Co1 Mo3 (P4/mmm, No. 123), at the lattice parameters of Fe$_{3}$Co / vdW-DF-C09 / N(E) within ~0.2 eV of E$_{F}$: 1.175 states/eV per atom / avg. Fermi velocity v$_{F}$: 3.853 10⁵ m/s / spin polarization near the Fermi level: -6.96 % / maximum site-projected spin moment: 0.470 μB